Calculated properties

crystal; symmetry; method; result; measured
Fe2Ni5Pt2; C2/m; r2SCAN meta-GGA; electronic density of states at the Fermi level N(EF) 0.75 per eV per atom; -
BaAu2Al4; Pnma; r2SCAN meta-GGA; (ρλ)_max (worst transport axis) 62.1 ×10⁻¹⁶ Ω m²; -
Rb4HBr2Cl; P2/m; r²SCAN with spin–orbit coupling; "hole-band spin splitting 0.00 meV; valence-band spin-splitting coefficient α 0.00 eV Å; spin-splitting energy ΔE (CB) 0.00 meV; spin-splitting parameter α of the conduction band 0.00 eV Å"; -
FeNi3; Pmmn; r2SCAN meta-GGA; net magnetization 1.3 Bohr magnetons per atom; FeNi3 (Cu3Au type, Pm-3m): saturation moment per atom = 1.2 μB (0 K, ordered state)
Sc2HgTl; Fm-3m; r2SCAN meta-GGA; "mean net atomic charge of Sc from Bader analysis 1.44 e; mean net atomic charge of Hg from Bader analysis -1.45 e; mean net atomic charge of Tl from Bader analysis -1.43 e"; -
Y3Sb2Se; Immm; r²SCAN+rVV10; "interband ε2 at 3 eV 9.6; interband ε2 at 5 eV 8.8"; -
CoRh5Ir2; I4/mmm; r2SCAN meta-GGA; K0 286 GPa; -
Ta6NiSn2; P-62m; r2SCAN meta-GGA; "mean net atomic charge of Ta from Bader analysis 0.61 e; mean net atomic charge of Ni from Bader analysis -1.51 e; mean net atomic charge of Sn from Bader analysis -1.08 e"; -